First-principles data

[vdW-DF-cx] ordered In0.5Al0.25Ga0.25As0.75Sb0.25 [Amm2, #38], Amm2 order with 100% unlike pairs (remark: doubtful: it includes the strain energy of another functional's geometry): energy per atom referenced to the Pmm2 atomic arrangement = 8.950 meV/atom
[MACE-MPA-0+D3(BJ) (machine-learned potential)] ordered WS1.5Se0.5 [P2_1/m, #11]: energy per atom referenced to the Pmm2 atomic arrangement = -4.107 meV/atom
[PBEsol+D3] GaTlPAs [P222_1, #17] (remark: doubtful: it includes the strain energy of another functional's geometry): energy per atom referenced to the Pmm2 atomic arrangement = 0.082 meV/atom
[DFT (PBE)] cubic double perovskite TaScBa2O6, P4/mmm order with 100% unlike pairs (remark: doubtful: it includes the strain energy of another functional's geometry): energy per atom referenced to the Pmm2 atomic arrangement = -59.68 meV/atom
[DFT (PBEsol)] ordered In0.25Al0.75P0.5As0.5 [Fmm2, #42]: energy per atom referenced to the Pmm2 atomic arrangement = -5.605 meV/atom
[PET-OMAD-S (machine-learned potential)] InGaAl2N4 [Pm]: energy per atom referenced to the Pmm2 atomic arrangement = 2.905 meV/atom